Crystal  Symmetry  Functional  Remark  Enthalpy of mixing ΔH_mix from the I222 end members KHg2AlS4 and KZn2AlS4 [meV atom⁻¹]
AlHgZnKS4  C2  r2SCAN  doubtful: the cell and its end members may not have kept one structure  6.984